Calculated properties

Formula	Symmetry	Method	Result
HfThSi2O8	I-4m2, No. 119	MS1	calculated band gap 5.07 eV
CaPdRuGe2	I-4m2, No. 119	HSE06 hybrid DFT	ΔEf -0.72 eV per atom